DFT results

Q: What does r2SCAN+rVV10 give for Sn4USe7 (Cm, #8)?
A: The states at Fermi level with spin-orbit coupling is 0.34 per eV per atom.

Task: estimate the r2SCAN+U result for Cr3FeZn2O8 (R-3m, #166).
Answer: field gradient Vzz (Zn) 0.20 ×10²¹ V/m², field gradient's asymmetry (Zn) 0.80, quadrupole coupling size (Zn) 0.596 MHz, highest NQR line (Zn) 0.163 MHz, field gradient Vzz (Fe) -1.59 ×10²¹ V/m² and field gradient's asymmetry (Fe) 0.13